| compound | case | theory | remark | result |
|---|---|---|---|---|
| OH-terminated α-cristobalite SiO₂(101) with 4.9 OH nm⁻² as single silanols | reaction O-GeF3* + H2O → O-GeF2(OH)* + HF (co-reactant's ligand exchange; following O-H* + GeF4 → O-GeF3* + HF; the grafted Ge is bonded to one O of the surface), 1.63 nm² cell | HSE06-D3(BJ)//r²SCAN+rVV10 | r2SCAN+rVV10 missed its lab check on barriers; a higher saddle may lie on the way | activation energy from the adsorbed state 0.40 eV; ΔE‡ relative to separated reactants -0.28 eV; transition-state energy relative to the adsorbed products 0.44 eV; effective activation barrier E_eff (maximum height of any state above any preceding state, desorption included) 0.65 eV |
| Ge(111) with a single hydrogen atom chemisorbed on each first-layer germanium atom | etch step (*Ge)SiH3 + H2O(g) → *GeH + SiH3(OH)(g) (H2O breaking the last Si-Ge back bond), 1.25 nm² cell | HSE06-D3(BJ)//r²SCAN+rVV10 with a CCSD(T) cluster correction | r2SCAN+rVV10 missed its lab check on barriers | activation energy from the adsorbed state 1.37 eV; E(TS) − E(separated reactants) 1.27 eV; transition-state energy relative to the adsorbed products 1.85 eV; ΔE_overall (maximum of later-state minus earlier-state energy, incl. desorption) 1.37 eV |
| β-Si₃N₄(0001) surface with 6.0 NH₂/nm² and 6.0 NH/nm² | reaction N-H* + GeMe4 → N-GeMe3* + CH4 (first ligand exchange), 1.50 nm² cell | r²SCAN+rVV10 | this method missed its lab check on barriers | activation energy from the adsorbed state 2.47 eV; ΔE‡ relative to separated reactants 2.02 eV; transition-state energy relative to the adsorbed products 2.76 eV; effective activation barrier E_eff (maximum height of any state above any preceding state, desorption included) 2.47 eV |